Simulation summary

PET-OMAD-S (machine-learned potential) predicts that Cs$_{2}$K$_{2}$Mg$_{4}$SbAs$_{3}$ [I4mm] (biaxially strained by -0.75% in the (001) plane) has a lowest ω$_{opt}$(Γ) (< 0 if imaginary) of 51.70 1/cm. r²SCAN+rVV10 predicts that KLiAl$_{2}$Si$_{2}$ [P4mm] (remark: doubtful: it includes the strain energy of another functional's geometry) has a formation energy from the elements of -0.1 eV atom⁻¹. DFT-r2SCAN predicts that ordered Ba$_{0.25}$Sr$_{0.75}$O [Pm$\bar{3}$m] (biaxially strained by +1% in the (001) plane) has an E$_{strained}$ − E$_{unstrained}$ of 2.027 meV/atom and an average in-plane stress (σ$_{xx}$ + σ$_{yy}$)/2 (tensile > 0) of 1.725 GPa. DFT-PBEsol predicts that ordered Mo$_{0.75}$W$_{0.25}$N [P$\bar{6}$m2] ([11$\bar{2}$0] axis strained uniaxially by -1.6%) (remark: without LO-TO splitting) has an ω$_{max}$(Γ) of 608 1/cm. r²SCAN+D3(BJ) gives Br$_{2}$ICl [C2/m] a V/N of 33 A^3/atom. DFT-PBEsol predicts that PNO [P3$_{2}$] has a computed direct gap E$_{g}$,dir of 5.548 eV. BLYP predicts that MoCu2Ni [P4/mmm] (on the lattice of MoRu2Ni) has an average DOS within approximately ±0.2 eV of the Fermi level of 1.337 states/eV per atom, a ⟨v$_{F}$⟩ of 2.176 10⁵ m/s, a near-E$_{F}$ spin polarization of -23.65 % and a largest atomic spin magnetic moment of 1.060 Bohr magnetons. MACE-MPA-0 (machine-learned potential) gives YScO$_{3}$ [Imma] a formation energy from the elements of -3.6 eV atom⁻¹.